Simulation summary

A vanadium substitutional on Hf in baddeleyite-type HfO2 (spin magnetic moments of 1 and 2 μB in charge states 0 and -1, respectively) was studied in r2SCAN + one-dimensional multiphonon theory with HSE06 coupling (remark: from an extrapolated curve; depends on where the coupling is taken; such values missed their lab check badly, and real capture can be far faster), where its direct multiphonon capture cross-section at 300 K (electron capture at charge 0) equals 1.1e-19 cm².